Computed values

Q: What does MS-B86bl give for Au2CaSrP2 in No. 44?
A: The mixing energy relative to SrAuP and CaAuP in the P63/mmc structure is 8.598 meV/atom.